monoclinic Fe3(P2O7)2 (P21/c, no. 14)
functional: r²SCAN+U
total magnetic moment per atom: 0.00 μ_B/atom

monoclinic Pr2C2H (C2/m, no. 12)
functional: DFT-r2SCAN
remark: 4f moments left out
total magnetic moment per atom: 0.00 μ_B/atom

SnO(SO4) (C2/c)
functional: DFT-HSE06
total magnetic moment per atom: 0.00 μ_B/atom

trigonal La3Ga3Al2SnO14 (P321, no. 150)
functional: r²SCANh
total magnetic moment per atom: 0.00 μ_B/atom

orthorhombic Ti3SnO8 (Cmmm, no. 65)
functional: DFT-r2SCAN
total magnetic moment per atom: 0.00 μ_B/atom

hexagonal nickel(II) telluride
functional: DFT-r2SCAN
remark: the magnetic order is undecided
total magnetic moment per atom: 0.00 μ_B/atom

zinc-blende ZnSe (F-43m)
functional: DFT-r2SCAN
total magnetic moment per atom: 0.00 μ_B/atom

orthorhombic Co2Ir (Cmcm, no. 63)
functional: DFT-r2SCAN
total magnetic moment per atom: 1.58 μ_B/atom

tetragonal CaCoSiN (P4/nmm, no. 129)
functional: DFT-r2SCAN
total magnetic moment per atom: 0.00 μ_B/atom

tetragonal Ta8Ir (I4/mmm, no. 139)
functional: r²SCAN+rVV10
total magnetic moment per atom: 0.00 μ_B/atom

rhombohedral Ga3O3(PO4) (R3m, no. 160)
functional: r²SCAN+rVV10
total magnetic moment per atom: 0.00 μ_B/atom

monoclinic Fe7Ti3O15 (Cc, no. 9)
functional: r²SCAN+U
total magnetic moment per atom: 0.00 μ_B/atom

orthorhombic YPtAl (Pnma, no. 62)
functional: DFT-r2SCAN
total magnetic moment per atom: 0.00 μ_B/atom

Ga3AlP4 (I-42m)
functional: DFT-r2SCAN
total magnetic moment per atom: 0.00 μ_B/atom

Aurivillius-phase La2Bi2Ti3O12
functional: DFT-HSE06
total magnetic moment per atom: 0.00 μ_B/atom

monoclinic Ca2MnSbO6 (P21/m, no. 11)
functional: r²SCAN+U
total magnetic moment per atom: 0.00 μ_B/atom

monoclinic Ta2CoSi2 (C2/m, no. 12)
functional: r²SCAN+rVV10
total magnetic moment per atom: 0.00 μ_B/atom

α-TiAu
functional: DFT-r2SCAN
total magnetic moment per atom: 0.00 μ_B/atom

rhombohedral CrMoF6 (R-3, no. 148)
functional: r²SCAN+U
total magnetic moment per atom: 0.00 μ_B/atom

Ba3MoN3 (P63/m)
functional: DFT-HSE06
total magnetic moment per atom: 0.00 μ_B/atom

SrYCu10 (Pmmm)
functional: DFT-r2SCAN
total magnetic moment per atom: 0.00 μ_B/atom

orthorhombic CaTi2O5 (Pmmn, no. 59)
functional: DFT-HSE06
total magnetic moment per atom: 0.00 μ_B/atom

trigonal TlPd2S3 (P-3m1, no. 164)
functional: DFT-r2SCAN
total magnetic moment per atom: 0.00 μ_B/atom

tetragonal YSb(PO4)2 (I-4m2, no. 119)
functional: DFT-HSE06
total magnetic moment per atom: 0.00 μ_B/atom